PBE run on ZrTiGeSi3 [C2], (100) surface, 4.3 Å film (remark: doubtful: it includes the strain energy of another functional's geometry) finished: surface energy per unit area = 1.39 J m⁻²
PET-OMat-S (machine-learned potential) run on (0001)-oriented alpha-quartz GeO2 surface [P3_221, No. 154], 5.7 Å thick film finished: surface energy per unit area = 1.54 J m⁻²